At the DD-PBE0 on HSE06 geometries level, a vacancy–N defect pair (V_B–N_B) in h-boron nitride (at the measured lattice, charge -2, spin 1/2, about C1 symmetry, nucleus: B with 3 N at 1.42 to 1.52 Å, 2.55 Å from the atom with the most spin) shows an isotropic component of the boron-11 hyperfine interaction of 2.02 MHz, a ¹¹B anisotropic hyperfine constant b (A∥ = a + 2b) of -1.09 MHz, an e²qQ/h for ¹¹B of 3.79 MHz and a net spin within the atom's Voronoi cell of 0.022 electrons.